Simulation summary

With r²SCAN, we obtain for Pb₂MnTeO₆ (Fm-3m, No. 225) (at the lattice parameters of Ba₂MnTeO₆) a frequency of the lowest Γ-point optical mode (negative values denote imaginary frequencies) of -141.3 1/cm. With N12, we obtain for Ti₂AlCu (P4/mmm, No. 123) an average DOS within approximately ±0.2 eV of the Fermi level of 1.216 states/eV per atom and a Fermi-surface average of v_F of 2.844 10⁵ m/s. Calculations on beta-WP₂ (-2% (100) biaxial strain) with r²SCAN yield a frequency of the lowest Γ-point optical mode (negative values denote imaginary frequencies) of 169.6 1/cm. With vdW-DF3-opt2, we obtain for B2 BaTe a calculated E_g (direct) of 0.960 eV. With r²SCAN, we obtain for MgCd₂HgS₄ (Pm, No. 6) (uniaxial strain ∥ [001]: -1.2%) a calculated bandgap energy of 1.52 eV. With HSE12s, we obtain for Mo₂O₃ (R-3c, No. 167) (uniaxial strain ∥ [11-20]: +0.5%) a cell volume per atom of 10.1 Å³/atom. Calculations on Sn₄Se₅ (I4/m, No. 87) with HSE06 yield an average DOS within approximately ±0.2 eV of the Fermi level of 0.404 states/eV per atom, an isotropic shear modulus μ (Hill approximation) of 17.09 GPa, a VRH-averaged elastic modulus E of 45.37 GPa, an elastic constant C11 of 78.24 GPa, an elastic constant C12 of 28.31 GPa and an elastic constant C13 of 24.72 GPa. Calculations on Al2B3N5 (R3m) with LAK yield a cell volume per atom of 7.8 Å³/atom.